DFT results

Q: What does BLYP give for CaNbO3 in Pnma?
A: The electronic density of states near the Fermi level (within about 0.4 eV) is 0.359 states/eV per atom.

Q: What does r2SCAN+rVV10 give for I substituting for Se (next to 3 Nb) in NbMoS2Se2 in P3m1 (1 in 8)?
A: The electronic density of states near the Fermi level (within about 0.4 eV) is 0.272 states/eV per atom.

Q: What does HISS give for a substitutional lanthanum impurity at the strontium site in monoclinic In₄PdSr in P2₁/m, monoclinic (1-in-4 replacement)?
A: The electronic density of states near the Fermi level (within about 0.4 eV) is 0.306 states/eV per atom.

Task: estimate the HSE12 result for a substitutional calcium impurity at the ytterbium site in rhombohedral Pd₄Yb₃ in R3̄, rhombohedral (1-in-12 replacement).
Answer: electronic density of states near the Fermi level (within about 0.4 eV) 0.300 states/eV per atom

Q: What does r2SCAN give for cubic W₃Mo in Fm3̄m, cubic?
A: The electronic density of states near the Fermi level (within about 0.4 eV) is 0.457 states/eV per atom, the VRH shear modulus G is 152.2 GPa, the isotropic Young's modulus in the Voigt–Reuss–Hill (VRH) scheme is 392.1 GPa, the ΔH_mix from the Im3̄m end members Mo and W is -4.079 meV per atom, the VRH Poisson's ratio is 0.288 and the longitudinal sound speed in the polycrystalline material is 5.490 km s⁻¹.

Q: What does HSE06 give for tetragonal Bi₃Ba₇O₂ in I4/mmm, tetragonal?
A: The electronic density of states near the Fermi level (within about 0.4 eV) is 0.408 states/eV per atom.

Task: estimate the PBEsol result for tetragonal CuNiZr₄ in P4/mcc, tetragonal.
Answer: electronic density of states near the Fermi level (within about 0.4 eV) 1.158 states/eV per atom

Q: What does HSE06 give for a substitutional nickel impurity at the silicon site (site 1 of 2) in orthorhombic Rh₄YLaSi₄ in Cmmm, orthorhombic (1-in-12 replacement)?
A: The electronic density of states near the Fermi level (within about 0.4 eV) is 0.334 states/eV per atom.

Q: What does HISS give for a substitutional oxygen impurity at the nitrogen site in hexagonal SnTi₄SiN₂ in P6̄m2, hexagonal (1-in-8 replacement)?
A: The electronic density of states near the Fermi level (within about 0.4 eV) is 0.424 states/eV per atom.

Task: estimate the GFN1-xTB (tight binding) result for a neutral platinum monovacancy (site 2 of 4) in trigonal Pt₄HfSe₉Te in P3m1, trigonal (45-atom simulation cell).
Answer: electronic density of states near the Fermi level (within about 0.4 eV) 0.438 states/eV per atom

Task: estimate the PBEsol result for neutral iron on the tantalum site in hexagonal FeTaB₄ in P6/mmm, hexagonal (24-atom simulation cell).
Answer: electronic density of states near the Fermi level (within about 0.4 eV) 0.478 states/eV per atom, spin polarization near E_F 2.82 %, cell spin magnetic moment 1.924 μ_B and largest local magnetic moment (spin contribution) 2.330 μ_B

Q: What does PBEsol give for neutral titanium on the copper site in tetragonal CuMoTi in P4/nmm, tetragonal (24-atom simulation cell)?
A: The electronic density of states near the Fermi level (within about 0.4 eV) is 0.782 states/eV per atom.

Task: estimate the r2SCAN+SOC result for a substitutional gold impurity at the silver site in hexagonal Ag₃Sr₇ in P6₃mc, hexagonal (1-in-12 replacement).
Answer: electronic density of states near the Fermi level (within about 0.4 eV) 0.830 states/eV per atom

Task: estimate the HSEsol result for a substitutional magnesium impurity at the tin site in tetragonal BiSnLa₆ in P4/mmm, tetragonal (1-in-4 replacement).
Answer: electronic density of states near the Fermi level (within about 0.4 eV) 1.027 states/eV per atom

Task: estimate the LDA result for a neutral lead monovacancy in cubic PbLa₃C in Pm3̄m, cubic (40-atom simulation cell).
Answer: electronic density of states near the Fermi level (within about 0.4 eV) 0.664 states/eV per atom

Q: What does PBEsol give for hexagonal Ni₂SrGe in P6₃/mmc, hexagonal?
A: The electronic density of states near the Fermi level (within about 0.4 eV) is 0.614 states/eV per atom.

Q: What does optB88-vdW give for a substitutional scandium impurity at the titanium site in monoclinic MoTiGe₄ in C2/m, monoclinic (1-in-6 replacement)?
A: The electronic density of states near the Fermi level (within about 0.4 eV) is 0.419 states/eV per atom.

Q: What does r2SCAN+rVV10 give for tetragonal Fe₂CaSi₂ in I4/mmm, tetragonal?
A: The electronic density of states near the Fermi level (within about 0.4 eV) is 0.508 states/eV per atom, the spin polarization near E_F is 13.22 % and the largest local magnetic moment (spin contribution) is 2.265 μ_B.

Task: estimate the rSCAN result for TaW in R3.
Answer: electronic density of states near the Fermi level (within about 0.4 eV) 0.839 states/eV per atom

Q: What does r2SCAN+SOC give for monoclinic Cu₂Te in C2/m, monoclinic?
A: The electronic density of states near the Fermi level (within about 0.4 eV) is 0.224 states/eV per atom.

Task: estimate the SG4 result for a substitutional arsenic impurity at the nitrogen site (site 2 of 2) in trigonal Ta₂N in P3̄1m, trigonal (1-in-9 replacement).
Answer: electronic density of states near the Fermi level (within about 0.4 eV) 0.397 states/eV per atom

Task: estimate the HSE06 result for rhombohedral Mg₁₇Ba₂ in R3̄m, rhombohedral.
Answer: electronic density of states near the Fermi level (within about 0.4 eV) 0.457 states/eV per atom

Q: What does LDA give for Zr2TaMoC4 in P2/m?
A: The electronic density of states near the Fermi level (within about 0.4 eV) is 0.336 states/eV per atom.

Task: estimate the PBEsol result for tetragonal In₄Hf₃ in P4/mbm, tetragonal.
Answer: electronic density of states near the Fermi level (within about 0.4 eV) 0.667 states/eV per atom